Compound  Case  Functional  Remark  Result
Ru replacing Al at the (112)[1-10] STGB in θ-CuAl2  one segregated atom for every 0.83 nm² of boundary  DFT-r2SCAN  not checked against measurements; a lower, rearranged form isn't counted; the fracture surfaces are metastable  ΔE_seg,surf vs substitutional site in bulk CuAl2, as-cleaved solute position, negative if bound 0.12 eV
Mg substituting for Al at the coincidence interface of Al-terminated θ-CuAl2(001) with TiN(001)  one solute atom per 0.72 nm², matched at 1:4 surface cells, rotated by 0°, TiN strained by 0.3% and 0.3%  DFT-r2SCAN  not checked against measurements; an idealized interface, with no sites tried inside the TiN  bulk-to-free-surface segregation energy of a substitutional solute, bulk CuAl2 to CuAl2 fracture surface (negative ⇒ segregation favoured) -0.38 eV